Computed values

When C8H12Br2Se [C2/c] is calculated with r2SCAN+rVV10, the number of electrons in occupied 2p states per C atom is 3.2, the number of electrons in occupied 1s states per H atom is 0.7, the mean energy of the filled hydrogen 1s states measured from the valence band edge is -5.67 eV, the number of electrons in occupied 4p states per Se atom is 4.0, the mean energy of the filled selenium 4p states measured from the valence band edge is -2.26 eV and the number of electrons in occupied 4p states per Br atom is 5.2.

We ran DFT-r2SCAN on RhY₅Zn₄ [P4/mmm, no. 123] and found that its density of states at the Fermi level is 0.76 per eV per atom.